Simulation summary

W (Im3̄m, #229), freestanding 1.83-nm-thick (111)-oriented thin film, 20 ML thick; r2SCAN (remark: this method missed its lab check on elements' work functions); work function Φ 4.23 eV
gas-phase reaction SiCl2(NMe2)2 → SiCl(NMe2)2 + Cl; a collision-limit estimate on ωB97M(2)//PBE0-D3(BJ) (remark: not checked against measurements); upper bound on log10(k∞/s⁻¹) at 200 °C -35.6; upper bound on log10(k∞/s⁻¹) at 300 °C -26.3; upper bound on log10(k∞/s⁻¹) at 400 °C -19.8
Mo(110) slab with a p(2×1) array of O adatoms in threefold-coordinated hollows (½ monolayer), surface Mo atom (bonded to O and 10 Mo, and to O of the adsorbate; 1.1 Å below the adsorbate-free surface's top heavy atom) beside intact adsorbed acetylacetone (enol), coverage = 0.89/nm2; PBEsol ΔSCF on r²SCAN+rVV10 geometries (remark: its lab check passed, but had no case like this; at best metastable, as a reacted form is lower); Mo 3d5/2 core-level binding energy relative to EF (calibrated against one experimental peak) 228.20 eV; Mo 3d5/2 chemical shift referenced to the substrate's own Mo 3d5/2 line 0.31 eV
amorphous SiO2 with 4.1 Si-CH3 per nm², surface C atom (bonded to 3 H, and to C of the adsorbate; 1.4 Å above the adsorbate-free surface's top heavy atom) beside reacted acetone (turned into C4H9O (with CH3 from the slab, on Si)), coverage 0.69 per nm²; r²SCAN+rVV10 (remark: one small patch, and a learned potential made the glass; other products may be lower); C–H bond length 1.09 Å; bond length from surface C to adsorbate C 1.52 Å
clean Ru(0001), reaction nPrCOOH → C4H7O2* + H* (by C-H scission; nPrCOOH = butanoic acid), 1.01 nm² surface unit cell; RPBE//r²SCAN+rVV10 (remark: r2SCAN+rVV10 missed its lab check on barriers); reaction barrier from the adsorbed state 1.05 eV; apparent barrier (transition state vs. separated reactants) 0.99 eV
amorphous HfO₂ film surface with an areal OH density of 6.7/nm², reaction toluidine → toluidine* (which only swaps a proton with the surface; toluidine = p-toluidine), lateral cell area 1.19 nm², under 10 Pa of gas; transition-state theory on r²SCAN+rVV10 (remark: this method missed its lab check on sticking probabilities; one patch of a glass that a learned potential made; other bonds change too; the product can fall back, so it assumes a further step that takes 1 s; the step only swaps a proton, and leaves the molecule whole); log10 of net reaction events per site per second at 150 °C, disregarding competing reactions -0.7; log10 of net reaction events per site per second at 250 °C, disregarding competing reactions -0.9; log10 of net reaction events per site per second at 350 °C, disregarding competing reactions -3.0; log10 of net reaction events per site per second at 450 °C, disregarding competing reactions -4.6
perovskite SrHfO3 with 1 Sc for Hf and 1 Ta for Hf in 8 formula units, lowest arrangement found, stress-free, space group P-1, pseudocubic axes a ≤ b ≤ c; PBEsol on r²SCAN+rVV10 geometries (remark: not checked against measurements); average strontium Born charge along a 2.49 e; site-averaged b-axis Born effective charge of strontium 2.53 e; average Born effective charge of Sr along the c axis 2.53 e; average hafnium Born charge along a 5.73 e; site-averaged b-axis Born effective charge of hafnium 5.78 e; average Born effective charge of Hf along the c axis 5.76 e
monoclinic (P21/c) HfO2 with Sc on 12.5% of the cation sites and compensating vacancies on 3.12% of the O sites, clamped to the polar phase's (001) plane at -2% biaxial strain, in its own lowest orientation, one quasi-random Hf28Sc4O62 cell; PBEsol (remark: not checked against measurements); shortest edge length of the pseudo-cubic unit cell 4.927 Å; intermediate pseudocubic lattice constant 5.098 Å; longest pseudocubic axis 5.351 Å
gas-phase oxidative addition CoCp(CO) + HCl → CoHCpCl(CO); collision-limit rate theory on PBE0-D3(BJ)//ωB97X-D3(BJ) (remark: the same calculation in ωB97M-V missed its lab check on rates; no saddle was found, and the real rate may be far lower; a species has a lower, rearranged form; one step's saddle wasn't found in DFT; needs a change of spin, so may be far slower; may be far slower at low pressure); log10 of the upper-bound rate coefficient in cm³/(molecule·s) at the high-pressure limit (HPL) for the singlet route at 100 °C -9.5; log10 of the upper-bound rate coefficient in cm³/(molecule·s) at the high-pressure limit (HPL) for the singlet route at 200 °C -10.1; log10 of the upper-bound rate coefficient in cm³/(molecule·s) at the high-pressure limit (HPL) for the singlet route at 300 °C -10.6; log10 of the upper-bound rate coefficient in cm³/(molecule·s) at the high-pressure limit (HPL) for the singlet route at 400 °C -11.0
reaction NbF₅(g) + 13/4 SiH₄(g) → NbSi₂(s) + 5/4 SiF₄(g) + 13/2 H₂(g); rev-vdW-DF2 (remark: this method missed its lab check, putting depositions too far uphill); reaction energy without zero-point or thermal corrections -3.77 eV; thermodynamic driving force as ΔG of reaction at 200 °C, each gas at 1 bar -5.41 eV; thermodynamic driving force as ΔG of reaction at 300 °C, each gas at 1 bar -5.72 eV; thermodynamic driving force as ΔG of reaction at 400 °C, each gas at 1 bar -6.04 eV
gas-phase dissociative ionization e⁻ + C7F8 → C7F7 (SMILES F[C](F)c1c(F)c(F)c(F)c(F)c1F) + F⁺ + 2 e⁻, parent molecule: octafluorotoluene; ωB97M-V//ωB97X-D3(BJ); 0 K thermochemical limit for the reaction 22.47 eV
an adlayer of atomic F on Si-terminated ZrSi2(021) (axes c < a < b), 0.92 nm² cell; optB88-vdW//rev-vdW-DF2 (remark: not checked against measurements); average formation energy per adsorbate at a coverage of 1.1 nm⁻², relative to gas-phase F₂ -4.23 eV
amorphous InGaZnO₄ cooled from the melt at 270 K/ps, O atom (bonded to 2 In and 1 Ga; to 3 In and 1 Ga without the defect; 3.11 Å from the defect) at an O vacancy (charge 0; the missing O was bonded to 2 In and 1 Ga; nearest metals In at 1.7 Å, In at 1.8 Å, Ga at 2.4 Å, Ga at 3.5 Å and In at 3.7 Å); r2SCAN (remark: not checked against measurements; a learned potential made the glass; includes a lasting rearrangement of the glass; with the core hole its sign may differ); O 1s binding energy shift in the initial-state approximation, relative to the O mean in the pristine film 0.10 eV; initial-state ΔBE(O 1s) vs. the same atom without the defect 0.07 eV
fully passivated Si(100)-2×1 with one NH₂ on each dimer atom along one side of the row and one H on each along the other, band of the symmetric N-H stretch of NH2 bonded to Si (4 modes per cell), 1.2 nm² supercell; PBEsol (remark: not checked against measurements); per-cell infrared absorption intensity for light polarized normal to the surface 16 km/mol
surface reaction Ti(NH₂)F₄(ads) → Ti(HF)(NH)F₃(ads) on TiN(100) with N/Ti termination; optB88-vdW//rev-vdW-DF2 (remark: this method puts whole depositions too far uphill); ΔE of reaction with adsorbates at infinite separation 1.66 eV
surface reaction CHCHO_ads → HCO_ads + CH_ads over Rh(111); non-spin-polarized r²SCAN+rVV10//rev-vdW-DF2 (remark: the same calculation in rev-vdW-DF2 missed its lab check; these minima needn't be the lowest); forward activation energy from the local minimum immediately preceding the transition state 0.538 eV; reverse activation barrier from the local minimum immediately after the transition state 0.875 eV